CuSc2Se4 [Fd-3m] / r²SCAN / shear modulus 23 GPa / modulus of elasticity 61 GPa